Simulation summary

| formula | space group | functional | lowest q = 0 optical phonon frequency ν_opt (minus sign if imaginary) [cm^-1] |
|---|---|---|---|
| tetragonal Ag2HgSiTe4 | No. 121 | PET-OMAD-S (machine-learned potential) | 21.75 |
| orthorhombic GaAl2Sb3 | No. 44 | DFT-PBEsol | 57.63 |